DFT results

According to LDA, cubic CuO (space group Fm-3m) has a DOS near EF (about ±0.4 eV) of 0.754 states/eV per atom and a largest normal-mode wavenumber at the simulation cell's Brillouin-zone center of 426.2 cm⁻¹.